Computed values

## PdV₆Si [Pm3̄]
r²SCAN results
reflectivity (450 nm): 60 %
reflectivity (550 nm): 64 %
reflectivity (633 nm): 70 %
reflectivity (650 nm): 70 %

## IrNiMg₄ [P4/mmm]
r²SCAN results
reflectivity (450 nm): 52 %
reflectivity (550 nm): 50 %
reflectivity (633 nm): 53 %
reflectivity (650 nm): 54 %

## RhPdPt [Pmmn]
r²SCAN results
reflectivity (450 nm): 74 %
reflectivity (550 nm): 79 %
reflectivity (633 nm): 81 %
reflectivity (650 nm): 81 %

## AlGaAu₂Ca [P4/nmm]
r²SCAN results
reflectivity (450 nm): 65 %
reflectivity (550 nm): 61 %
reflectivity (633 nm): 64 %
reflectivity (650 nm): 64 %